Computed values

A surface Ir atom (bonded to 9 Ir, and to O of the adsorbate; 1.2 Å below the adsorbate-free surface's top heavy atom; one of 2 alike) beside intact adsorbed CF3COOH on Ir(111) with one fcc-bound O atom per four top-layer Ir atoms (2×2 periodicity) (adsorbed at an areal density of 0.98/nm²) was studied in r2SCAN ΔSCF on r2SCAN+rVV10 geometries (remark: its lab check passed, but had no case like this; at best metastable, as a reacted form is lower; a bond of the surface opens), where its core-level Ir 4f7/2 binding energy (from the Fermi level, calibrated to one measured line) equals 60.69 eV, its core-level Ir 4f7/2 binding-energy shift (relative to the substrate's own line) equals -0.12 eV, its initial-state part of the Ir 4f7/2 shift (relative to the substrate's own line) equals -0.15 eV and its final-state (screening) part of the Ir 4f7/2 shift (relative to the substrate's own line) equals 0.03 eV.